DFT results

At the PBEsol level, HfO2 in the tetragonal P42/nmc phase with 6.25% scandium and 6.25% niobium substitution on the cation sublattice (stress-free, one quasi-random Hf28Sc2Nb2O64 cell) (remark: the same calculation in r2SCAN+rVV10 missed its lab check) shows a total energy relative to the ferroelectric orthorhombic phase (Pca21) of 64.5 meV per formula unit.
According to PBEsol, the tetragonal P42/nmc phase of HfO2 with 50% Zr on cation sites, the dopants filling neighbouring cation planes one after another, planes normal to the polar phase's c axis (stress-free, Hf16Zr16O64 cell) (remark: the same calculation in r2SCAN+rVV10 missed its lab check) has a total energy relative to the ferroelectric orthorhombic phase (Pca21) of 50.6 meV per formula unit.
At the r2SCAN level, Mg-doped antipolar orthorhombic Pbca Hf0.5Zr0.5O2 with 9.38% Mg on the cation sites and 4.69% charge-compensating O vacancies on the O sites (stress-free, one quasi-random Zr15Hf14Mg3O61 cell) (remark: not checked against measurements) shows a total energy relative to the ferroelectric orthorhombic phase (Pca21) of -12.0 meV per formula unit.
According to HSE06 on r²SCAN+rVV10 geometries, HfO2 in the centrosymmetric orthorhombic Pbcn structure with vanadium substituting for 12.5% of the cations and nitrogen for 6.25% of the anions (stress-free, one quasi-random Hf28V4O60N4 cell) (remark: not checked against measurements) has a total energy relative to the ferroelectric orthorhombic phase (Pca21) of -25.4 meV per formula unit.
According to r2SCAN, monoclinic (P21/c) Hf0.5Zr0.5O2 with Y on 6.25% of the cation sites, compensating vacancies on 1.56% of the O sites and uncompensated vacancies on 1.56% of the O sites (stress-free, one quasi-random Hf15Zr15Y2O62 cell) (remark: not checked against measurements) has a total energy relative to the ferroelectric orthorhombic phase (Pca21) of -37.6 meV per formula unit.
According to PBEsol, Cd-doped monoclinic Hf0.5Zr0.5O2 (P21/c) with Cd on 9.38% of cation sites and charge-compensating vacancies on 4.69% of O sites (stress-free, one quasi-random Zr15Hf14Cd3O61 cell) (remark: not checked against measurements; the polar phase is strongly distorted; a more distorted form of the stress-free polar phase is lower) has a total energy relative to the ferroelectric orthorhombic phase (Pca21) of -41.8 meV per formula unit.
According to r2SCAN, non-polar orthorhombic (Pbcn) HfO2 with Al on 6.25% of the cation sites and compensating vacancies on 1.56% of the O sites, with the dopants filling adjacent cation planes in turn, normal to the polar phase's b axis (stress-free, Hf30Al2O63 cell) (remark: not checked against measurements) has a total energy relative to the ferroelectric orthorhombic phase (Pca21) of 8.9 meV per formula unit.
At the r2SCAN level, Sr-doped Pbcn HfO2 (3.12 cat.% Sr) with compensating O vacancies on 1.56% of O sites (stress-free, one quasi-random Hf31SrO63 cell) (remark: not checked against measurements) shows a total energy relative to the ferroelectric orthorhombic phase (Pca21) of 38.9 meV per formula unit.
At the PBEsol level, tetragonal (P42/nmc) ZrO2 with uncompensated O vacancies on 6.25% of the O sites (stress-free, Zr32O60 cell) (remark: the same calculation in r2SCAN+rVV10 missed its lab check) shows a total energy relative to the ferroelectric orthorhombic phase (Pca21) of 7.5 meV per formula unit.
According to PBEsol, Cr-doped, O-deficient tetragonal Hf0.5Zr0.5O2 (P42/nmc) with Cr on 6.25% of cation sites and compensating vacancies on 1.56% of O sites (stress-free, one quasi-random Hf15Zr15Cr2O63 cell) (remark: the same calculation in r2SCAN+rVV10 missed its lab check; the tetragonal cell is distorted, and is tetragonal only on average) has a total energy relative to the ferroelectric orthorhombic phase (Pca21) of 38.9 meV per formula unit.
At the PBEsol level, non-polar orthorhombic (Pbcn) HfO2 with Zr on 75% of the cation sites, with the dopants filling adjacent cation planes in turn, normal to the polar phase's c axis (stress-free, Zr24Hf8O64 cell) (remark: not checked against measurements) shows a total energy relative to the ferroelectric orthorhombic phase (Pca21) of 96.3 meV per formula unit.
At the LDA level, monoclinic (P21/c) Hf0.5Zr0.5O2 with Ca on 3.12% of the cation sites, compensating vacancies on 1.56% of the O sites and uncompensated vacancies on 1.56% of the O sites (stress-free, one quasi-random Zr16Hf15CaO62 cell) (remark: not checked against measurements) shows a total energy relative to the ferroelectric orthorhombic phase (Pca21) of -28.8 meV per formula unit.